Computed values

formula	system	functional	remark	result
Sb2Te3	recoiling Sb atom, tetradymite structure, bonded to 6 Te, 140-atom cell at 0 K, at r2SCAN+rVV10's lattice, kicked along [-0.38 -0.62 1 0.15], 31° from pointing at a bonded neighbour, on a line that passes 1.5 Å from the Te atom 2.6 Å ahead, one trajectory after a recoil of 7.57 eV	r2SCAN molecular dynamics	-	excess potential energy over the defect-free crystal at t = 80.4 fs 2.93 eV; excess potential energy over the defect-free crystal at t = 116.24 fs 4.88 eV; excess potential energy over the defect-free crystal at t = 176.24 fs 5.56 eV; excess potential energy over the defect-free crystal at t = 258.74 fs 5.11 eV; excess potential energy over the defect-free crystal at t = 386.24 fs 3.92 eV; excess potential energy over the defect-free crystal at t = 573.74 fs 3.87 eV
Si$_{2}$N$_{2}$O	Si knock-on, sinoite structure, axes c < b < a, bonded to 3 N and 1 O, 200-atom cell at 0 K, kicked along [-0.32 1 -0.84], 36° from pointing at a bonded neighbour, on a line that passes 1.0 Å from the O atom 3.6 Å ahead, one trajectory after a recoil of 61.6 eV	PBEsol on r2SCAN geometries	not checked against measurements	highest potential energy of any trajectory frame, referenced to the ideal crystal 42.38 eV